Simulation summary

1. α-cristobalite SiO<sub>2</sub>(101) with a single-silanol density of 4.9 nm⁻², band of the C-C stretch of CH3 bonded to C (mixed with the skeletal bend at C bonded to three C and Hf; one mode per cell) at the reacting site after the step O-H* + Hf(MeCp)2Me(OMe) → O-Hf(MeCp)2(OMe)* + CH4, 1.6 nm² surface cell: PBEsol (remark: another conformer than in r2SCAN+rVV10; the product may have lower forms) ⟨d⟩ of the stretching bonds 1.489 Å
2. second transition state in the aqueous oxidation of the Si-H bond of Si(SiH3)(OH)2-H (a cluster model of silicon) by H2O2 with NH3, 3 further explicit waters, etchant at 1 mol/L, its parts already together, multistep oxidation; at this point: H-O forms, Si-H breaks, O-O breaks and H transfer: B3LYP-D4/C-PCM Si–H(leaving group) distance 1.623 Å, magnitude of the unstable-mode frequency 625 cm⁻¹
3. H<sub>3</sub>O⁺-assisted cleavage of the Hf–N bond in HfF<sub>3</sub>-NH<sub>2</sub> (a model cluster for the oxidized hafnium nitride surface) by HF in water, pathway with the new ligand coordinating to the metal first, 3 additional explicit waters, preformed etchant complex at 1 mol/L: LC-ωPBE-D3(BJ)/SMD//B3LYP-D4 (remark: this method missed its lab check; includes the metal's uptake of water; the metal may hold too few waters) ΔG of the reactant complex vs. separated reactants (25 °C) -169.2 kJ/mol, free energy of TS1 (Hf–F formation with H transfer) relative to the isolated reactants at 25 °C -147.6 kJ/mol, ΔG(separated reactants → intermediate) at 25 °C, with the bond still intact and a new ligand other than water on the metal -191.3 kJ/mol, G(TS2) − ΣG(isolated reactants) for Hf–N bond breaking with 2 H transfers at 25 °C -138.9 kJ/mol, Gibbs free energy of the product complex relative to the separated reactants at 25 °C -240.6 kJ/mol
4. free-standing 1T-SnS<sub>2</sub> monolayer with Zn replacing Sn beside a V_S: HSE06 (remark: such sites, shapes and spins missed their lab check) net spin magnetic moment (q = 0) 0.0 Bohr magnetons, nearest-neighbor Zn–S distance in charge state 0 2.37 Å, q<sub>Bader</sub>(Zn), charge state 0 1.00 e, net spin magnetic moment (q = -1) 1 Bohr magnetons, nearest-neighbor Zn–S distance in charge state -1 2.38 Å, q<sub>Bader</sub>(Zn), charge state -1 1.00 e